Simulation summary

Crystal & Symmetry & System & Theory & Result \\
\hline
Ni$_{3}$RhPt$_{2}$ & P2/m & - & r²SCAN & maximum local magnetic moment 1.02 μB; magnetization 0.67 T; absolute DOS spin polarization at E$_{F}$ 61 % \\
Na$_{7}$Nb$_{8}$O$_{24}$ & R3 & - & r²SCAN & ρ 4.46 g/cc; energy relative to competing phases 40 meV/atom; cohesive energy 5.94 eV per atom; electronic DOS g(E$_{F}$) 0.32 per eV per atom \\
Au$_{2}$Ti$_{2}$Ta$_{2}$N$_{3}$ & R$\bar{3}$m & (0001) slab & r²SCAN & work function 4.34 eV \\
Pb15PtS32 & I4 & - & HSE06 & ΔH$_{f}$ -0.31 eV per atom \\